Task: estimate the DFT (r2SCAN) result for Pt1 Rh1 Si4 Y2 (Amm2, no. 38).
Answer: closest Rh–Si contact distance 2.34 Å, closest Pt–Si contact distance 2.35 Å, closest Y–Si contact distance 3.09 Å and closest Y–Pt contact distance 3.15 Å

Q: What does DFT (r2SCAN) give for Au1 Pd1 Y2 (Amm2, no. 38)?
A: The closest Y–Pd contact distance is 2.92 Å, the closest Pd–Au contact distance is 2.94 Å and the closest Y–Au contact distance is 2.95 Å.